uncovered (110) face of tantalum, surface Ta atom (bonded to 10 Ta, and to Cl of the adsorbate; 0.1 Å above the adsorbate-free surface's top heavy atom; one of 4 alike) beside reacted BCl3 (split into BCl (on Ta) and 2 × Cl (on Ta)), at a coverage of 0.81/nm² by r²SCAN+rVV10 (remark: other products may be lower) → shortest Ta–Ta bond 2.75 angstrom, upper end of the Ta–Ta bond-length range 3.47 angstrom, surface–adsorbate Ta–Cl bond length 2.55 angstrom